compound & space group & case & method & remark & result \\
\hline
Ta3CN2 & P-62m & - & HISS & - & density of states N(E) averaged over approximately E$_F$ ± 0.2 eV 0.418 states/eV per atom \\
HfNb$_2$N & P4/nmm, tetragonal & under biaxial strain of +2% in the (001) plane & DFT-PBEsol & - & frequency of the lowest Γ-point optical mode (negative values denote imaginary frequencies) 74.79 1/cm \\
Cd5MgSTe5 & P3m1 & - & DFT-PBEsol & - & C$_{13}$ 29.45 GPa; C$_{33}$ 70.46 GPa; C$_{44}$ 11.09 GPa; ν (Hill average) 0.358; polycrystalline longitudinal elastic wave velocity v$_l$ 3.332 km s⁻¹; polycrystalline shear wave velocity 1.569 km s⁻¹ \\
BaGaAlSe$_4$ & P4/nbm, tetragonal & - & DFT-r2SCAN & - & average high-frequency dielectric constant 5.073; orientationally averaged refractive index in the long-wavelength limit 2.252; birefringence Δn (n$_e$ − n$_o$) 0.195 \\
Cu3Au-type HfIr$_3$ & - & strained +0.75% in shear between [001] and [110] & DFT-HSE06 & without LO-TO splitting & highest-frequency Γ mode without LO–TO splitting 180 1/cm \\
CuInSiSe$_4$ & I$\bar{4}$, tetragonal & - & AM05 & - & V/N 25.2 Å³ per atom \\
Cu$_3$S$_2$ & R32, rhombohedral & lattice fixed to that of Pd$_3$S$_2$ & WC & - & density of states N(E) averaged over approximately E$_F$ ± 0.2 eV 1.069 states/eV per atom \\
ordered Ba$_{0.5}$Sr$_{0.5}$Al$_2$O$_4$ & P1, triclinic & - & DFT (LDA) & - & V/N 13.9 Å³ per atom \\